Calculated properties

Fe3Si [P63/mmc]; PBEsol+DMFT; maximum PM-phase persistent d-shell moment 0.973 μ_B; largest instantaneous d-electron local moment 1.955 μ_B; quasiparticle mass enhancement factor m*/m_b 2.455
TaNb6 [I4/mmm]; PBEsol (remark: without LO-TO splitting); highest Γ-point phonon frequency 220 cm^-1
Sc2GeSe4 [R3m], neutral Ge_Se (site 2 of 4), 28-atom cell, from the pure elements; rVV10; E_f 3.7 eV
Pr2O2Te(101) slab [I4/mmm], 7.6 Å film; PBEsol; DOS within ~0.2 eV of E_F 2.384 states/eV per atom; spin polarisation in the vicinity of the Fermi level 100 %; maximum local spin moment 1.871 μ_B
CuNi3Sn2Sb(010) slab [Cm], 9.9 Å film; PBEsol; vacuum work function 4.6 eV
Mn3Pd4Zn [I4/mmm], neutral Pd vacancy, 32-atom cell; r²SCAN+rVV10; DOS within ~0.4 eV of E_F 0.312 states/eV per atom; total magnetization of the cell 0.028 μ_B; maximum local spin moment 4.267 μ_B
tysonite-type BiF3(0001) slab, 7.2 Å film; HSE06; nearest-neighbor distance averaged over all atoms 2.325 Å; slab thickness between the outermost nuclei 5.841 Å; minimum nearest-neighbour distance 2.289 Å
GaAl5As6 [P-4m2], neutral Ga_Al (site 2 of 3), 48-atom cell; r2SCAN; mean outward NN displacement Δr around the defect 0.004 Å; displacement d_max of the most displaced host atom 0.005 Å